Calculated properties

Within r2SCAN-D4//ωB97X-D3(BJ), the gas-phase oxidative addition NbHCp2 + H2 → NbH3Cp2 (remark: the same calculation in ωB97M-V missed its lab check on transition metals' reaction enthalpies) is found to have an enthalpy of reaction at 298 K of -90.3 kJ mol⁻¹. Within ωB97M-V//ωB97X-D3(BJ), the gas-phase conversion of Nb(CH₃)₃Cl₂ to Nb(HCOO)(CH₃)₂Cl₂ via protonolysis by HCOOH with release of CH₄ (remark: this method missed its lab check on transition metals' reaction enthalpies) is found to have an enthalpy of reaction at 298 K of -137.5 kJ mol⁻¹, a Gibbs free energy of reaction at 100 °C and 1 bar of -122.8 kJ mol⁻¹, a Gibbs free energy of reaction at 200 °C and 1 bar of -119.6 kJ mol⁻¹, a Gibbs free energy of reaction at 300 °C and 1 bar of -116.6 kJ mol⁻¹ and a Gibbs free energy of reaction at 400 °C and 1 bar of -113.6 kJ mol⁻¹. Within PW6B95-D3(BJ)//ωB97X-D3(BJ), the gas-phase ligand-exchange reaction WBr₅ + AlH(CH₃)₂ → WHBr₄ + Al(CH₃)₂Br (remark: not checked against measurements; strong spin-orbit coupling is left out) is found to have an enthalpy of reaction at 298 K of -88.5 kJ mol⁻¹. Within r2SCAN-D4//ωB97X-D3(BJ), the gas-phase ligand-exchange reaction SiCl₃CH₂CH₃ + Zn(C₂H₅)₂ → SiCl₂(CH₂CH₃)₂ + Zn(C₂H₅)Cl (remark: not checked against measurements) is found to have an enthalpy of reaction at 298 K of -83.9 kJ mol⁻¹. Within CCSD(T)//ωB97X-D3(BJ), the gas-phase conversion of Hf(CH₃O)₄ to Hf(CH₃O)₃Br via protonolysis by HBr with release of CH₃OH (remark: the same calculation in ωB97M-V missed its lab check on transition metals' reaction enthalpies) is found to have an enthalpy of reaction at 298 K of -37.6 kJ mol⁻¹. Within r2SCAN-D4//ωB97X-D3(BJ), the gas-phase ligand exchange ZrCl4 + SiF4 → ZrCl3F + SiClF3 (remark: not checked against measurements) is found to have an enthalpy of reaction at 298 K of 32.3 kJ mol⁻¹. Within PBE0-D3(BJ)//ωB97X-D3(BJ), the gas-phase ligand-exchange reaction Pt(CH₂CHCH₂)₂ + Si₂H₆ → PtH(CH₂CHCH₂) + CH₂CHCH₂SiH₂SiH₃ (remark: not checked against measurements) is found to have an enthalpy of reaction at 298 K of 109.1 kJ mol⁻¹. Within ωB97M-V//ωB97X-D3(BJ), the gas-phase abstraction step Al(CH₃CH(CH₃)O)(CH₃)₂ + Br → Al(CH₃CH(CH₂)O)(CH₃)₂ + HBr is found to have an enthalpy of reaction at 298 K of 70.6 kJ mol⁻¹, a Gibbs free energy of reaction at 100 °C and 1 bar of 61.5 kJ mol⁻¹, a Gibbs free energy of reaction at 200 °C and 1 bar of 58.5 kJ mol⁻¹, a Gibbs free energy of reaction at 300 °C and 1 bar of 55.4 kJ mol⁻¹ and a Gibbs free energy of reaction at 400 °C and 1 bar of 52.1 kJ mol⁻¹.